DFT results

SCAN gives SrCaPtLi in Cm (remark: doubtful: it includes the strain energy of another functional's geometry) an energy of mixing from Sr2PtLi and Ca2PtLi in the R3m structure of 1.207 meV/atom.